Relaxed structures from a DFT study of the recoil ejection of HfF from the surface of initially bare amorphous HfO2, then modified (O replaced by 2 F: 10.0 per nm²); 2 Hf-F and 1 F-Hf bonds to the surface and whose Hf lies 3.97 Å below the highest atom

They can include metastable forms, forms that only their symmetry keeps from distorting, and reference structures, such as a clean host or a free molecule. Many lattices were held, and may come from another functional. Learned potentials proposed many of the starting structures, and made any amorphous part.

A slab (24 F, 6 H, 28 Hf and 47 O atoms), relaxed in r2SCAN with the first 49 atoms held:
105
Lattice="11.0452 0 0 -0.3012 10.8186 0 0 0 26.7" pbc="T T F"
H 3.936 6.808 2
O 4.147 7.473 2.655
H 0.503 1.544 3.021
H 2.618 3.776 3.006
O 1.034 0.885 3.479
O 1.971 3.436 3.627
H 6.892 8.544 3.691
O 1.544 9.102 3.869
O 9.528 8.735 4.065
Hf 3.057 7.979 4.209
H 4.377 10.627 4.22
O 2.018 6.307 4.3
O 4.565 9.685 4.311
O 6.901 8.257 4.61
Hf -0.088 9.996 4.559
O 10.165 4.413 4.75
Hf 2.333 1.742 4.914
O 4.261 1.958 4.916
Hf 1.026 4.792 4.981
H 6.879 6.044 4.958
O 9.872 0.572 5.287
O 6.962 5.309 5.578
O 7.571 2.533 5.751
Hf 8.725 8.243 5.782
O 1.72 0.124 5.932
Hf 5.617 9.168 6.042
O 1.548 3.061 6.13
Hf 8.717 4.309 6.109
O 3.958 7.954 6.117
Hf 5.618 2.347 6.356
O 9.403 6.454 6.389
O 10.53 9.066 6.431
O 5.564 0.263 6.567
Hf 8.797 1.012 6.78
O 7.66 9.826 6.836
O 0.983 5.385 6.872
O 5.046 4.194 6.951
O 6.887 7.56 6.973
O 9.74 2.813 7.215
Hf 6.206 5.764 7.69
O 1.466 8.172 7.661
Hf 0.733 10.249 7.7
Hf -0.152 6.857 7.828
Hf 0.517 3.438 7.92
O 7.726 4.499 7.956
O 4.279 2.079 8.061
O 6.846 1.814 8.203
Hf 3.387 7.977 8.179
O 5.192 9.052 8.168
O 9.989 0.188 8.246
O 1.059 1.429 8.322
O 4.213 6.156 8.311
Hf 5.147 0.327 8.648
O 2.828 10.222 8.551
O 10.349 5.03 8.688
O 9.411 8.072 8.736
Hf 4.022 3.983 8.799
F 2.095 4.51 8.815
Hf 7.404 8.666 8.764
O 6.876 6.822 9.419
Hf 7.386 3.257 9.528
F 6.69 10.441 9.532
O 5.733 4.357 9.621
O 0.398 9.842 9.814
Hf 10.817 1.087 9.928
O 0.461 6.902 9.93
F 8.976 2.066 10.018
O 0.279 3.079 9.96
O 2.965 8.159 10.192
F 3.205 3.015 10.47
O 4.442 0.35 10.554
O 8.313 4.641 10.713
Hf 10.37 4.858 10.704
Hf 10.177 8.371 10.708
Hf 2.363 10.201 10.689
F 6.305 2.035 10.792
O 8.05 8.597 10.784
F 3.637 5.433 10.853
O 1.394 1.003 11.194
F 9.26 10.798 11.228
Hf 7.539 6.504 11.337
Hf 2.079 6.723 11.293
O 9.565 6.609 11.528
O 1.174 4.977 11.61
F 5.462 6.751 11.755
Hf 1.646 2.898 12.033
F 0.98 8.321 11.97
F 10.498 3.314 12.156
F 5.844 9.876 12.16
Hf 5.287 1.041 12.365
F 3.074 9.905 12.469
F 7.47 0.948 12.639
F 3.404 1.701 12.584
Hf 7.849 9.828 12.615
F 9.761 9.014 12.654
F 5.392 3.188 12.755
F 6.85 5.189 12.789
Hf 4.769 5.153 12.874
F 3.185 6.641 12.984
F 7.417 7.819 13.009
F 3.069 4.096 13.063
F 1.175 2.4 13.776
F 5.289 0.613 14.192
F 8.043 9.999 14.464
F 4.943 5.502 14.682
